Calculations on the F$_\text{O}$–F$_\text{O}$ center in rocksalt magnesia (charge +1, spin 1/2, about D2h symmetry, nucleus: O with 6 Mg at 2.02 to 2.14 Å, 2.02 Å from the atom with the most spin, mean of 4 alike) with r2SCAN on HSE06 geometries (remark: this charge is never the stable one; in a test radical the isotropic part was over 25% off the all-electron value) yield an a$_{iso}$(¹⁷O) of -21.6 MHz and an anisotropic ¹⁷O hyperfine coupling constant b (A∥ = a + 2b) of -0.54 MHz.
With r2SCAN+rVV10, we obtain for (0001)-oriented β-phase Si$_3$N$_4$ with surface densities of 6.0 F/nm² and 6.0 NH/nm², onto which 1.3 HF/nm² have then adsorbed (surface unit cell of 1.50 nm²) (remark: a rebuilt layer, which a real surface needn't reach) a number of cleaved back bonds in the supercell of 3.
Calculations on an O atom (neighbours Ga at 1.80 Å (which has 4 O), Ga at 1.89 Å (4 O), Zn at 2.14 Å (5 O)) in a-In–Ga–Zn–O with cation ratio In:Ga:Zn = 2:3:1 (quenched structure 7, no defects, broadening of 1 eV, energy axis shifted so the ZnO peak matches experiment) with r2SCAN with a full core hole (remark: such values missed their lab check; a learned potential made the glass) yield an onset energy of the oxygen K-edge NEXAFS spectrum at the 0.25 Mb level of 532.14 eV, an E$_{centroid}$ (O K-edge XAS, 528–548 eV) of 538.57 eV, an energy of the 1st of 3 peaks in the oxygen K-edge X-ray absorption spectrum of 534.4 eV, an O K-edge photoabsorption peak location (no. 2 of 3) of 537.6 eV and an oxygen K-edge NEXAFS peak position (3rd peak out of 3) of 545.2 eV.
Calculations on the Si primary knock-on atom (PKA) in SiC (silicon carbide) (space group P6$_3$mc) (4H polytype, PKA on one of the inequivalent sites, coordinated by 4 C, 192-atom supercell at 0 K, recoil direction about 3° from [000$\bar{1}$] and 68° from the direction to a bonded neighbor, impact parameter 0.2 Å with the C atom 3.1 Å ahead) with r2SCAN molecular dynamics yield a peak kinetic energy of any non-PKA atom (81 eV recoil) of 36.2 eV and a peak kinetic energy of any non-PKA atom (88.7 eV recoil) of 40.7 eV.
With r2SCAN+rVV10 with HSE06 band edges, we obtain for Ta$_\text{i}$ in orthorhombic antimony triselenide (space group Pnma) (under the most favourable growth conditions for the dopant, Δμ_Ta = -1.85 eV relative to the elemental phase) (remark: a lower state may be missing; an unsure finite-size correction; not checked against measurements) a charge-state +5 formation energy (E$_F$ at the VB maximum) of -1.62 eV.
Calculations on a free-standing (111) slab of monoclinic (P21/c) ZrO$_2$ with 6 cation layers (clean surfaces, 2 Al substituting for Zr and 1 O vacancy per 49 Å² cell, dopants in the subsurface (second) cation layer) with r2SCAN+rVV10 (remark: not checked against measurements) yield a mean CN_eff(Al) of 4.55, an average bond length around aluminum of 1.840 Å, an average atoms-in-molecules (AIM) charge on aluminum of 2.50 e, a minimum Al–Al separation of 3.19 Å, a minimum Al–oxygen vacancy separation of 2.70 Å and an avg. bond-vector change (far from dopants) of 0.01 Å.
Calculations on Ca on Mo's site in free-standing monolayer 2H-MoS2 with HSE06 hybrid DFT (remark: such sites, shapes and spins missed their lab check) yield a nearest-neighbour Ca–S distance in charge state -1 of 2.62 Å, a Bader (QTAIM) charge of the Ca atom, q = -1 of 1.35 e, a nearest-neighbour Ca–S distance in charge state -2 of 2.62 Å and a Bader (QTAIM) charge of the Ca atom, q = -2 of 1.34 e.
Calculations on the reaction Ru(CH2CHCH2)2(cod)* + O* → Ru(CH2CHCH2)2* + cyclo[CH(O)CH2CH2CHCHCH2CH2CH]* on Ru(0001) precovered with 7.5 O per nm² (1.59 nm² cell, cod: 1,5-cyclooctadiene) with RPBE//rev-vdW-DF2 (remark: only an estimate, as no saddle converged; the clean surface's cell may differ in width; the clean surface's value is doubtful) yield an E$_{TS}$(covered) − E$_{TS}$(clean), both relative to the gas phase of 3.03 eV.
With r2SCAN+rVV10, we obtain for the reaction Mg-O + NH3 → Mg-NH2 + H-O of one molecule with one Mg-O bond in a-CaMgSi$_2$O$_6$ (one representative 1.99 Å Mg–O bond, attacked Mg bonded to 5 O, leaving O bonded to 1 Si, 1 Mg and 1 Ca at 101° and 114° to the bond) (remark: a learned potential made the glass; other bonds change too; the product is barely a minimum) a change in zero-point energy from the isolated gas molecule and empty glass to the transition state of 0.03 eV and a ΔE$_{ZPE}$ for the reaction (starting from the free gas and the empty glass) of 0.08 eV.
With r2SCAN ΔSCF on r2SCAN+rVV10 geometries, we obtain for an Al atom (bonded to 3 I, and to O of the surface) of intact adsorbed AlI3 on α-cristobalite SiO$_2$(101) slab with single (Q3) silanols at a coverage of 4.9 nm⁻² (at a coverage of 0.61/nm²) (remark: not checked against measurements) an E$_B$(Al 2p3/2) − E$_B$(Al 2p3/2 of Al bonded to 3 I in gas-phase AlI$_3$) of -0.79 eV, a ΔBE_initial(Al 2p3/2) vs. Al bonded to 3 I in AlI$_3$(g) of -0.33 eV and an Al 2p3/2 core-level shift minus its initial-state part, relative to Al bonded to 3 I in gas-phase AlI$_3$ of -0.46 eV.
Calculations on the reactant complex of the gas-phase oxidative addition Rh(EtCp)(CO) + H2S → RhH(EtCp)(SH)(CO) (spin multiplicity 1) with PW6B95-D3(BJ)//ωB97X-D3(BJ) (remark: not checked against measurements) yield a ΔH(298 K) relative to separated reactants of -121.9 kJ mol⁻¹.
Calculations on the aqueous half-reaction [WO3F(OH)]²⁻ + H2O + H⁺ + e⁻ ⇌ [WOF(OH)4]²⁻ with LC-ωPBE-D3(BJ)/SMD//B3LYP-D4 with no outer waters (remark: the same calculation in ωB97M-V/SMD missed its lab check; the method's mean absolute error on like measurements is 0.44 V) yield a standard reduction potential vs. SHE of -0.55 V.
With r2SCAN+rVV10, we obtain for a Si3≡Si• dangling bond near the HfSiO$_4$/Si(001) interface (0.5 Å into the Si from interface 2, the lower (001) face of Si against HfSiO4, total charge 0, reaction: Si-H + HF → Si-F + H2) (remark: one path at one site in one model; not checked against measurements) an E$_a$ (forward) of 1.44 eV, a reverse reaction barrier of 1.94 eV and a reaction energy (negative = exothermic) of -0.50 eV.
With r2SCAN meta-GGA, we obtain for Fd-3m diamond containing 5.5×10²¹ cm⁻³ of substitutional Si (3.12% of all C sites) (periodically repeated neutral dopants, lattice constants fixed at the undoped r2SCAN values, no SOC) (remark: not checked against measurements) a root-mean-square matrix element for electron scattering by dopants, multiplied by the cell volume, at wavevector transfer 1.25 Å⁻¹ and 0.34 eV from the band edge of 20 eV Å³.
Calculations on an O atom (bonded to 1 Ga and 2 Zn; 3.74 Å from the defect) at an O vacancy holding one H (charge +1; as H on metal; the missing O was bonded to 1 Ga and 2 Zn; nearest metals Zn at 1.6 Å, Zn at 1.9 Å, Ga at 2.8 Å, Ga at 3.2 Å and Ga at 3.4 Å) in non-crystalline Ga-Zn oxide of metal composition Ga:Zn = 1:1 with r2SCAN meta-GGA (remark: not checked against measurements; a learned potential made the glass; includes a lasting rearrangement of the glass; without the cell's charged background, about 0.2 eV higher per unit of positive charge; with the core hole its sign may differ) yield an initial-state chemical shift of the O 1s binding energy from its mean in the defect-free film of 0.09 eV and an initial-state O 1s core-level shift (CLS) from the same atom's binding energy in the pristine structure of 0.12 eV.
Calculations on an O atom (bonded to 3 Ga and 1 Zn; to 2 Ga and 1 Zn without the defect; 3.37 Å from the defect) at an O vacancy with one H 2.1 Å away (charge -1; as H on metal; the missing O was bonded to 3 Ga; the metals nearest to the vacant site are Ga at 1.5 Å, Ga at 1.7 Å, Ga at 2.5 Å, Ga at 3.5 Å and Zn at 3.5 Å) in non-crystalline Ga-Zn oxide of metal composition Ga:Zn = 5:1 with r2SCAN meta-GGA (remark: not checked against measurements; a learned potential made the glass; metals trap two of the electrons; without the cell's charged background, about 0.2 eV higher per unit of positive charge; with the core hole its sign may differ) yield an initial-state chemical shift of the O 1s binding energy from its mean in the defect-free film of 0.27 eV and an initial-state O 1s core-level shift (CLS) from the same atom's binding energy in the pristine structure of 0.23 eV.